At the r2SCAN level, RbLiMoO4 (space group P31c, trigonal) (remark: doubtful) shows an electron effective mass of 4.35 m₀. At the PBEsol level, Na2SnCl4I2 (space group I4/mmm, tetragonal) shows an electron effective mass of 0.33 m₀. At the MVS level, TiRuAl2 (space group F-43m, cubic) (remark: doubtful) shows an electron effective mass of 0.91 m₀. According to PBEsol, half-Heusler NbIrGe (space group F-43m, cubic) has an electron effective mass of 0.22 m₀. At the PBEsol level, ordered Ba0.8Ca0.2O (space group I4/m, tetragonal) (remark: doubtful) shows an electron effective mass of 0.54 m₀. At the HSE06 level, Mg3MnO4 (space group Cmmm, orthorhombic) (remark: not the ground state) shows an electron effective mass of 0.34 m₀. At the PBEsol level, In3ScO6 (space group R-3) shows an electron effective mass of 0.25 m₀. According to r2SCAN, PbBiPO6 (space group P312, trigonal) has an electron effective mass of 0.37 m₀. At the TASK level, SnZnSSe (space group P3m1, trigonal) (+3% biaxial strain in the (0001) plane) (remark: doubtful) shows an electron effective mass of 0.21 m₀. At the r2SCAN level, Ti2Au2AlGa (space group P-4m2, tetragonal) (remark: doubtful) shows an electron effective mass of 0.78 m₀. At the HSE06 level, β-BaHfP2O8 shows an electron effective mass of 0.69 m₀. At the PBEsol level, Sr4Zr3O10 (space group I4/mmm, tetragonal) (+3% uniaxial strain along [100]) shows an electron effective mass of 0.52 m₀. According to LDA (VWN), B8 MgTe (+4.5% biaxial strain in the (0001) plane, other dimensions held) has an electron effective mass of 0.27 m₀. According to HSE06, Rb2LaReN4 (space group I-4, tetragonal) has an electron effective mass of 0.65 m₀. At the HLE17 level, RbAlSbH (space group P63mc, hexagonal) shows an electron effective mass of 0.16 m₀. According to r2SCAN+D3(BJ), Ge2H4O2SSe (space group Pc, monoclinic) (at 4 GPa) has an electron effective mass of 0.65 m₀.